First-principles data

formula & space group & functional & formation energy [eV per atom] \\
\hline
rhombohedral Ba$_{7}$Al$_{12}$O$_{25}$ & R3m, rhombohedral & HSE06 & -3.1 \\
monoclinic TiV$_{2}$WO$_{10}$ & P2$_{1}$, monoclinic & r²SCAN+U & -2.5 \\
rhombohedral Bi$_{2}$SeS$_{2}$ & R$\bar{3}$m, rhombohedral & r²SCAN+rVV10 & -0.4 \\
hexagonal NiCu$_{12}$Ga$_{3}$ & P6$_{3}$/mmc, hexagonal & r²SCAN-L & -0.1 \\